ScNb in Pm-3m
functional: r2SCAN
magnetic moment per atom: 0.00 μ_B/atom

Fe₂TaO₅ in P1̄
functional: r2SCAN+U
magnetic moment per atom: 0.00 μ_B/atom